Simulation summary

zinc-blende GaSb, Er_Ga, zero net charge, vacancy-interstitial-type complex with erbium off-center, concentration 1x10^20 cm^-3 / r2SCAN + T-matrix and Boltzmann transport (remark: this method missed its lab check) / relative decrease in lattice thermal conductivity κ_L at 300 K: 71 % / defect contribution to the thermal resistivity at 300 K: 66 m K/kW